DFT results

Formula & Case & Theory & Remark & Energy of reaction for ligand uptake [eV] \\
\hline
glassy HfF4 & reaction HfH* + F* + SiH4(g) → HfH2* + SiH3F(g) at a top Hf atom (originally bonded to 6 F), A = 1.39 nm² per surface cell & RPBE//r²SCAN+rVV10 & not checked against measurements; one site of one small amorphous model & 0.29 \\
clean bixbyite In2O3(111) & reaction In(hfac)2* + Hhfac(g) → In(hfac)3* + H* (on O) at a top In atom (originally bonded to 5 O), A = 1.78 nm² per surface cell & RPBE//r²SCAN+rVV10 & not checked against measurements; a state may be metastable; crowded by its periodic images & 0.24 \\
glassy AlOF & reaction Al* + pyridine(g) → Al(py)* (py = pyridine) at a top Al atom (originally bonded to 4 F and 2 O), for a reconstructed variant of the surface, lateral cell area 1.39 nm² & ωB97M-V//r²SCAN+rVV10 & not checked against measurements; a state may be metastable; one site of one small amorphous model & -1.49 \\
α-AlF3(11-20) & reaction AlH2* + F* + H2(g) → AlH3* + HF(g) at a top Al atom (originally bonded to 5 F), 1.39 nm² cell & RPBE//r²SCAN+rVV10 & not checked against measurements; a state may be metastable & 1.85 \\